Computed values

Calculations on Sr7CaMnFe7O24 (R3m, rhombohedral) with r2SCAN+U yield a nearest-neighbour Fe–O distance of 1.89 Å, a nearest-neighbour Mn–O distance of 1.91 Å, a nearest-neighbour Ca–O distance of 2.65 Å and a nearest-neighbour Sr–O distance of 2.70 Å.